Crystal  Symmetry  Theory  Average distance from the Ca site to its 8 nearest neighbors [Å]
calcium monophosphide (CaP)  C2/m  r2SCAN meta-GGA  3.038